DFT results

monoclinic HfO2 (P21/c), Mn on Hf's site, in its lowest form at each charge / DD-r2SCAN (remark: the supercell may bias an open shell's anisotropy; not checked against measurements) / lowest principal value of the elastic dipole (positive if it expands the crystal) (charge -1, Fermi level at the valence band top): -6.1 eV / middle principal value of the elastic dipole (positive if it expands the crystal) (charge -1, Fermi level at the valence band top): 1.1 eV / highest principal value of the elastic dipole (positive if it expands the crystal) (charge -1, Fermi level at the valence band top): 1.9 eV
AlMe2Cl adsorbed on amorphous InGaZnO4 with 6.9 OH per nm², molecular adsorption, coverage 0.86 nm⁻² / r2SCAN+rVV10 (remark: one small patch, and a learned potential made the glass; the surface is metastable, as it has a lower form; a bond of the surface opens) / net Bader charge on the adsorbate: 0.12 e / vacuum level shift on adsorption: 0.46 eV
aqueous SiH3-Br + HF reaction (Si-Br cleavage), 3 additional explicit water molecules, 1 M etchant, direct pathway without an adduct, not the lowest path found / ωB97M-V/C-PCM//B3LYP-D4 (remark: this method missed its lab check) / Gibbs energy barrier at 25 °C (largest rise from the reactants or any minimum reached first): 28.9 kJ/mol
wurtzite GaN(0001) capacitor with short-circuited Al(111) electrodes, 8 cation planes thick, fcc Al strained to fit the film, single domain / PBEsol with a finer k-mesh on r2SCAN+rVV10 geometries (remark: the same calculation in r2SCAN+rVV10 missed its lab check; an electrode reconstructed; an interface reacted; sensitive to the k-mesh; includes any change in the interface's bonding) / change in the electron barrier on polarization switching (pointing away from the electrode minus toward it): -0.02 eV
zinc-blende BP (F-43m), In on B's site / DD-RSH-CAM (remark: this charge state isn't settled) / distance from the In atom to its nearest neighbour, P (charge +1): 2.28 Å / displacement of the In atom from the lattice site (charge +1): 0.07 Å
NH2/NH-terminated amorphous Si3N4 (4.3 NH2/nm², 4.3 NH/nm²), reaction Mo(NtBu)2(NMe2)2 → MoC12H30N4* (in which the surface's N-Si bond parts; Mo(NtBu)2(NMe2)2 = bis(tert-butylimido)bis(dimethylamido)molybdenum), 2.33 nm² supercell / rev-vdW-DF2//r2SCAN+rVV10 (remark: not checked against measurements; its edge-sharing tetrahedra may be unusually reactive; one patch of a glass that a learned potential made; other bonds change too; the slab has a lower form) / reaction energy (from the separated reactants to the adsorbed products, with the surface annealed): -1.55 eV
model SiOCH: methylated a-SiO2, 2.8 Si-CH3 nm⁻², 1.4 OH nm⁻², reaction [CHO2]* + Ru(EtCp)2 → EtCp* + [CHO2]Ru(EtCp) (Ru(EtCp)2 = bis(ethylcyclopentadienyl)ruthenium) at a full inhibitor layer of HCOOH (bound by HCOOH + OH* → CHO2* + H2O; 1.4 per nm²), lateral cell area 1.45 nm², under 10 Pa of gas / transition-state theory on r2SCAN+rVV10 (remark: not checked against measurements; one patch of a glass that a learned potential made; the slab may have a lower form; with estimated vibrations) / Arrhenius activation energy of desorption of the gaseous product (250 °C): 1.05 eV / log10 of the prefactor of desorption of the gaseous product in s⁻¹ (250 °C): 16.9 / log10 of the rate constant of desorption of the gaseous product in s⁻¹ (250 °C): 6.7
the reaction cyclo[C(CC)CHCH(O)CHCHCH]* → cyclo[C(CC)CCH(O)CHCHCH]* + H* on Mo(111) / optB88-vdW//rev-vdW-DF2 (remark: not checked against measurements) / reaction energy (each species adsorbed separately): -0.33 eV
RhSi (rhodium silicide) (P2_13), suspended 0.46 nm diameter [100]-oriented nanowire, modeled as a periodic Rh3Si3 cell of 6 atoms / DFT-r2SCAN (remark: partly reconstructed from the ideal cut) / density of states at the Fermi level: 0.493 states/(eV atom)
bare W(110) versus amorphous SiO2 with 4.1 OH per nm², initial uptake of MoCl5 after the inhibitor dichlorodimethylsilane (100 Pa; a layer with a one-molecule gap in each cell wherever it stays), precursor at 10 Pa / transition-state theory on r2SCAN+rVV10 (no better than guessing on published processes) (remark: this method missed its lab check on sticking probabilities; first steps on ideal surfaces, not a film's selectivity; one patch of a glass that a learned potential made; the slab has a lower form; this approach missed its lab check on selectivity; uptake on SiO2 may be too low; uptake on W(110) may be too high) / log10 of the uptake rate on W(110) over that on SiO2 (250 °C): 1.0 / log10 of the uptake rate on W(110) over that on SiO2 (400 °C): 1.8
HfZrO4 (HZO) (Pc), gallium substituting for hafnium (Ga_{Hf}), polar orthorhombic phase, Hf and Zr in alternate (001) planes, charge +1, spin 1, about C1 symmetry, nucleus: Zr with 7 O at 2.02 to 2.35 Å, 2.35 Å from the atom with the most spin / DFT-HSE06 (remark: a lower, rearranged state exists; the isotropic part lacks core polarization) / axial ⁹¹Zr hyperfine coupling b (A∥ = a + 2b): 0.22 MHz
reaction 2 Al(CH3CH(CH2)CH3)3(g) + IrCp(CO)2(g) → IrAl(s) + AlCp(g) + 6 CH3C(CH2)CH3(g) + 2 CO(g) + 3 H2(g) / ωB97M(2) with measured sublimation enthalpies and rev-vdW-DF2's formation energy of the solid (remark: the same calculation in ωB97M-V missed its lab check) / reaction enthalpy at 298 K: 4.40 eV